Computed values

Formula, Symmetry, System, Functional, Result
La3LuO6, R-3, -, SCAN, electron effective mass m* 0.56 m₀
orthorhombic S2 Se1 Zn3, Imm2, -, DFT-PBEsol, computed VBM–CBM gap 1.70 eV
rhombohedral Pb2 Rh3 Se2, R3̄m, -, DFT-PBEsol, DOS near E_F (about ±0.2 eV) 0.485 states/eV per atom
Mn3Fe5, Cmm2, at 12 GPa, MEAM (force field), atomic volume 11.2 A^3/atom